Formula; Symmetry; System; Functional; Remark; Result
Ge; Fd-3m; recoiling Ge atom, bonded to 4 Ge, 144-atom cell at 0 K, kicked about 3° off [-1-1-1], 69° from pointing at a bonded neighbour, on a line that passes 2.1 Å from the Ge atom 4.2 Å ahead, one trajectory after a recoil of 9.95 eV; r²SCAN molecular dynamics; -; "ΔE_pot at 59.17 fs (relative to the pristine crystal) 6.10 eV; ΔE_pot at 91.11 fs (relative to the pristine crystal) 7.50 eV; ΔE_pot at 134.47 fs (relative to the pristine crystal) 8.29 eV; ΔE_pot at 201.97 fs (relative to the pristine crystal) 8.03 eV; ΔE_pot at 299.47 fs (relative to the pristine crystal) 7.75 eV; ΔE_pot at 449.47 fs (relative to the pristine crystal) 7.92 eV"
silicon (Si); Fd-3m; primary Si recoil, E_PKA = 17.2 eV, single run, coordination 4 Si, 144-atom box, 0 K, recoil angle ≈3° to [210] and 38° to a PKA-to-neighbor bond vector, impact parameter b = 1.4 Å for Si 3.6 Å ahead; r²SCAN molecular dynamics; -; "ΔE_pot at 37.73 fs (relative to the pristine crystal) 11.49 eV; ΔE_pot at 56.33 fs (relative to the pristine crystal) 11.98 eV; ΔE_pot at 85.44 fs (relative to the pristine crystal) 14.77 eV"
silicon nitride (Si3N4); -; primary Si recoil, β-Si3N4 structure, bonded to 4 N, 182-atom cell at 0 K, kicked along [0.18 -0.36 0.18 -1], 49° from pointing at a bonded neighbour, on a line that passes 0.8 Å from the Si atom 4.1 Å ahead, one trajectory after a recoil of 67.5 eV; r²SCAN molecular dynamics; -; "ΔE_pot at 3.67 fs (relative to the pristine crystal) 7.70 eV; ΔE_pot at 5.3 fs (relative to the pristine crystal) 10.37 eV; ΔE_pot at 7.56 fs (relative to the pristine crystal) 11.72 eV; ΔE_pot at 11.1 fs (relative to the pristine crystal) 16.80 eV; ΔE_pot at 16.17 fs (relative to the pristine crystal) 32.77 eV; ΔE_pot at 24.57 fs (relative to the pristine crystal) 32.67 eV"
MgO; Fm-3m; recoiling Mg atom, bonded to 6 O, 184-atom cell at 0 K, kicked about 3° off [100], 3° from pointing at a bonded neighbour, on a line that passes 0.1 Å from the O atom 2.1 Å ahead, one trajectory after a recoil of 117 eV; r²SCAN molecular dynamics; -; "ΔE_pot at 34.3 fs (relative to the pristine crystal) 69.16 eV; ΔE_pot at 51.47 fs (relative to the pristine crystal) 65.33 eV; ΔE_pot at 76.3 fs (relative to the pristine crystal) 62.47 eV; ΔE_pot at 113.99 fs (relative to the pristine crystal) 49.09 eV; ΔE_pot at 171.57 fs (relative to the pristine crystal) 46.76 eV; ΔE_pot at 257.46 fs (relative to the pristine crystal) 36.63 eV"
ordered Si0.5Ge0.5; F-43m; primary Si recoil, E_PKA = 18.8 eV, single run, coordination 4 Ge, 144-atom box, 0 K, recoil angle ≈3° to [100] and 53° to a PKA-to-neighbor bond vector, impact parameter b = 1.8 Å for Ge 4.2 Å ahead; PBEsol on r²SCAN geometries; not checked against measurements; highest potential energy of any trajectory frame, referenced to the ideal crystal 13.32 eV
SiC; P63mc; recoiling Si atom, 4H polytype, on one of the polytype's inequivalent sites, bonded to 4 C, 192-atom cell at 0 K, kicked along [0.71 0.07 -0.78 1], 22° from pointing at a bonded neighbour, on a line that passes 0.7 Å from the C atom 1.8 Å ahead, one trajectory after a recoil of 67.5 eV; PBEsol on r²SCAN geometries; not checked against measurements; highest potential energy of any trajectory frame, referenced to the ideal crystal 48.15 eV